{"formula": "β-Si3N4", "case": "nearest-neighbor Al(Si)–V(N) pair, charge +1, spin 1/2, on the N site with 3 Si at a mean 1.73 Å, about Cs symmetry, nucleus: N with 3 Si at 1.69 to 1.76 Å, 1.69 Å from the atom with the most spin", "xc": "hybrid DFT (HSE06)", "remark": "this charge is never the stable one", "p-projected spin magnetization within the atom's PAW sphere [electrons]": 0.040}
{"formula": "m-HfO2", "case": "S(O), charge +3, spin 1/2, on the O site with 3 Hf at a mean 2.08 Å, about C1 symmetry, nucleus: O with 4 Hf at 2.10 to 2.26 Å, 2.89 Å from the atom with the most spin", "xc": "hybrid DFT (HSE06)", "remark": "this charge is never the stable one", "p-projected spin magnetization within the atom's PAW sphere [electrons]": 0.010}
{"formula": "quartz (SiO2)", "sg": "P3_221, No. 154", "case": "nearest-neighbor Ga(Si)–H(i) pair, charge -1, spin 1/2, about C1 symmetry, nucleus: O with 2 Si at 1.60 Å, 2.89 Å from the atom with the most spin", "xc": "hybrid DFT (HSE06)", "remark": "this charge is never the stable one", "p-projected spin magnetization within the atom's PAW sphere [electrons]": 0.034}
{"formula": "InGaZnO4", "sg": "P2/m", "case": "Li on Zn's site, Ga and Zn ordered in rows, charge 0, spin 1/2, about C1 symmetry, nucleus: O with 1 Ga at 1.91 Å, 1 Li at 2.03 Å and 1 Zn at 2.03 Å, with the most spin", "xc": "hybrid DFT (HSE06)", "p-projected spin magnetization within the atom's PAW sphere [electrons]": 0.678}
{"formula": "α-Al2O3", "sg": "R-3c, No. 167", "case": "Cu(Al), charge -1, spin 1/2, about C1 symmetry, nucleus: O with 3 Al at 1.83 to 1.94 Å and 1 Cu at 1.92 Å, 1.92 Å from the atom with the most spin, mean of 2 alike", "xc": "hybrid DFT (HSE06)", "p-projected spin magnetization within the atom's PAW sphere [electrons]": 0.057}
{"formula": "AlN", "case": "V(N), charge 0, spin 1/2, about Cs symmetry, nucleus: N with 4 Al at 1.88 to 1.90 Å, 4.82 Å from the atom with the most spin, mean of 2 alike", "xc": "hybrid DFT (HSE06)", "p-projected spin magnetization within the atom's PAW sphere [electrons]": 0.018}